SnHgS2(100) surface [P-1], 7.5 Å thin film | HISS (remark: doubtful: it includes the strain energy of another functional's geometry) | surface energy: 0.13 J/m²
Pt2CuZn [R-3m], neutral copper vacancy defect (Vac_Cu), cell size N_atoms = 36 | BEEF-vdW | density of states within about 0.4 eV of the Fermi level: 0.475 states/eV per atom
K2TcF6 [P-3], barium substitutional on potassium (Ba_K), 1/6 substitution | DFT (r2SCAN) | lattice constant a: 5.784 Å | lattice constant c: 4.522 Å | mean distance from the doped site to its 12 nearest neighbours: 2.818 Å | change in volume per atom: 0.245 %
WFeIr2(100) surface [I4/mmm], 3.8 Å thin film | DFT (PBEsol) | surface energy: 3.40 J/m²
Ti2VC2 [C2/m], neutral carbon vacancy defect (Va_C) (next to 5 Ti and 1 V), 30-atom supercell, referenced to the pure elements | hybrid DFT (HSE06) (remark: doubtful: it includes the strain energy of another functional's geometry) | defect formation energy: 2.28 eV
rhombohedral BaCN2, lead substitutional on barium (Pb_Ba), 1/12 substitution | DFT (PBEsol) | substitution energy: 3.85 eV
HfAuIn(001) surface [Cmcm], 5.1 Å thin film | rev-vdW-DF2 | work function: 4.15 eV
TiCoCu2 [P4/mmm] | DFT (r2SCAN) | volume: 12.1 Å³ per atom
Co2Ag3Al2 [P-1] | DFT (r2SCAN) | lattice constant a: 2.845 Å | lattice constant b: 4.695 Å | lattice constant c: 7.842 Å | density: 8.241 g/cm³ | mean distance to the nearest neighbour: 2.515 Å | mean distance from Ag to its 12 nearest neighbours: 2.820 Å
LiCuAl2Se4 [I-4], neutral lithium vacancy defect (Vac_Li), cell size N_atoms = 64 | OFR2 (remark: doubtful: the moment doesn't fit the electron count, so bands are partly filled on this k-mesh) | net spin moment of the cell: 0.733 μB | largest spin moment on one atom: 0.068 μB
Au3Ag(100) surface [I4/mmm], 4.1 Å thin film | DFT (r2SCAN) (remark: doubtful) | work function: 4.97 eV
V2Mo5 [C2/m], (100) surface, 9.6 Å film | vdW-DF3-opt1 | density of states within about 0.2 eV of the Fermi level: 0.931 states/eV per atom
ordered Ba1.5Sr1.5Mg [Immm] | hybrid DFT (HSE06) | density of states within about 0.2 eV of the Fermi level: 0.926 states/eV per atom
ReSeTe [F-43m], (110) surface, 9.0 Å film | DFT-LDA | work function: 5.10 eV
BaMo3Te3 [P6_3/m] | hybrid DFT (HSE06) (remark: doubtful: it includes the strain energy of another functional's geometry) | energy of formation: -0.72 eV per atom
Mg4ZrTiO8 [P-1] | MACE-MPA-0 (machine-learned potential) | transverse speed of sound in a polycrystal: 4.273 km/s | elastic Debye temperature: 607.6 K
RhPCl2, tellurium substitutional on phosphorus (Te_P) in a sheet, 1/9 substitution | DFT (r2SCAN) (remark: doubtful) | ionization potential: 6.04 eV
ZrAg4 [C2/m] | SevenNet-l3i5 (machine-learned potential) | bulk modulus: 90 GPa
Ti4MoCo3(110) surface [P4/mmm], 6.4 Å thin film | HSE12 | density of states within about 0.2 eV of the Fermi level: 0.437 states/eV per atom
SrAgVO4 [P21/m], neutral Sr vacancy, 28-atom cell, from the pure elements | rMS-RPBEl (remark: doubtful: it includes the strain energy of another functional's geometry) | defect formation energy: 7.05 eV
TiCuAl2 [P1] | hybrid DFT (HSE06) | density of states within about 0.4 eV of the Fermi level: 0.489 states/eV per atom
MgPb3S2Se2(10-10) surface [R-3m], 3.6 Å thin film | PET-OMat-S (machine-learned potential) | surface energy: 0.36 J/m²
SrAg3Ga2(110) surface [C2/m], 4.1 Å thin film | DFT (PBEsol) | work function: 3.73 eV
Zn3In2Ge3N8 [Pm], carbon substitutional on nitrogen (C_N) (site 2 of 8), 1/16 substitution | vdW-DF2 (remark: doubtful: it includes the strain energy of another functional's geometry) | substitution energy: 1.93 eV
Ni5As [C2/m], antimony substitutional on arsenic (Sb_As), 1/6 substitution | DFT (r2SCAN) | substitution energy: 0.59 eV
CdHgZn2S4 [Pm] | hybrid DFT (HSE06) | lattice constant a: 6.910 Å | lattice constant b: 3.994 Å | lattice constant c: 6.980 Å
V8N(100) surface [P4_2/mnm], 4.3 Å thin film | hybrid DFT (HSE06) | theoretical band gap: 0.00 eV
Fe2Ni7 [P-31m], (0001) surface, 12.0 Å film | hybrid DFT (HSE06) (remark: doubtful: the cells may be in different spin or electronic states, so their differences needn't come from the stated change) | net moment: 1.34 μB per atom
Pb4SnS5(110) surface [I4/m], 19.7 Å thin film | EV93 | electron affinity: 2.71 eV
Ni5AsTe2 [I4/mmm], sheet, 1 layer | rVV10 | cleavage energy: 0.58 J/m²
MgSnSb2 [I-42d] | MACE-MPA-0 (machine-learned potential) | shear modulus (Hill average): 11.04 GPa | Young's modulus (Hill average): 30.54 GPa | elastic constant C11: 53.73 GPa | elastic constant C12: 38.18 GPa | elastic constant C13: 39.19 GPa | elastic constant C33: 52.43 GPa
Sc3Pd2PtSn3 [P-6] | TM (remark: doubtful: it includes the strain energy of another functional's geometry) | energy of formation: -0.96 eV per atom